Crystal	Symmetry	Case	Functional	Remark	Substitution energy [eV]
PtBaSi3	I4mm	Ca on the Ba site, 1 in 5	PET-MAD-S 1.6 (machine-learned potential)	-	-0.02
FeLiP	P4/nmm	Cu on the Fe site, 1 in 8	r2SCAN+rVV10	doubtful: it includes the strain energy of another functional's geometry	0.20
Zn2MgTe3	Imm2	Bi on the Zn site, 1 in 10	AM05	doubtful: it includes the strain energy of another functional's geometry	2.02
HgCd3Te4	P-43m	Se on the Te site, 1 in 16	MACE-MPA-0 (machine-learned potential)	-	-0.17
Ti4Nb3Al9	P4/mmm	Hf substituting for Ti (site 2 of 3), 1 in 8	optB88-vdW	doubtful: it includes the strain energy of another functional's geometry	0.28
ZnMg4O5	Immm	Cd on the Zn site, 1 in 5	PBE	doubtful: it includes the strain energy of another functional's geometry	1.38
SnMgN2	R3m	C on the N site (next to 3 Mg and 1 Sn), 1 in 14	PBE+D3	doubtful: it includes the strain energy of another functional's geometry	3.93
Al2KRbF8	Cmmm	Ge on the Al site, 1 in 4	PET-OMat-S (machine-learned potential)	-	6.55
Al2BaP2	P63/mmc	Se on the P site, 1 in 12	PET-OMAD-S (machine-learned potential)	-	-0.56
Si4Ge3C	P-43m	Mg on the Si site, 1 in 16	PBE	-	0.15
InGaSeTe	P3m1	I substituting for Te (next to 3 Ga), 1 in 8	MACE-MPA-0+D3(BJ) (machine-learned potential)	-	-0.48
SnGeBr2I2	P2/m	Ga on the Sn site, 1 in 4	rVV10	-	0.72
Ti8Si7Ge	P2/m	As on the Si site (site 5 of 5), 1 in 14	MACE-MPA-0 (machine-learned potential)	doubtful	0.26
MoWS3Te	P3m1	Sb on the W site, 1 in 4	PBEsol	doubtful: it includes the strain energy of another functional's geometry	4.52
MgScAlO4	R3m	Zn substituting for Al, 1 in 4	PET-OMat-S (machine-learned potential)	-	5.38
Ti4HfN5	R-3m	Ta on the Hf site, 1 in 4	PET-OMAD-S (machine-learned potential)	-	1.33
TiTaAlC	P-3m1	In substituting for Al, 1 in 8	optB88-vdW	doubtful: it includes the strain energy of another functional's geometry	0.58
VTaC2	I41/amd	Mo substituting for Ta, 1 in 8	PBEsol	-	1.24
AlB2-type HfB2	-	O on the B site, 1 in 16	rSCAN	doubtful: it includes the strain energy of another functional's geometry	1.84
cotunnite (PbCl2)	Pnma	Au on the Pb site, 1 in 8	PBEsol	-	3.56
hexagonal WC	P-6m2	Se substituting for C, under -3% of biaxial strain in the (0001) plane, 1 in 18	PBE	-	4.83
PtBi2	P31m	In substituting for Bi (site 2 of 3), 1 in 18	WC	doubtful: it includes the strain energy of another functional's geometry	0.04
Be2Ir4GaAl	R-3m	Ge substituting for Al, 1 in 4	PBEsol	-	0.92
GeSi7	Pmm2	Ga on the Ge site, 1 in 4	PBEsol	-	0.47
PbCa3F8	Pm-3m	Cl on the F site, 1 in 16	SevenNet-0 (machine-learned potential)	-	2.81
SnSrF4	R-3m	H on the F site (next to 3 Sn and 1 Sr), 1 in 16	PBEsol	-	4.43
SnPb4Se5	R-3m	As on the Se site (site 2 of 3), 1 in 20	PBEsol	doubtful	1.35
Ga4P3As	R-3m	Se on the As site, 1 in 4	r²SCAN	doubtful: it includes the strain energy of another functional's geometry	0.59
GaInSb2	P1	Se on the Sb site (next to 2 Ga and 2 In), 1 in 18	r²SCAN	doubtful: it includes the strain energy of another functional's geometry	-0.28
Al3Hf	C2/m	Si on the Al site (site 1 of 3), 1 in 24	PET-OMat-S (machine-learned potential)	-	0.06
MgGeN2	R-3m	S on the N site, 1 in 14	PBEsol	doubtful	2.67
AlN	-	Si on the N site, 1 in 18	SevenNet-0 (machine-learned potential)	-	7.43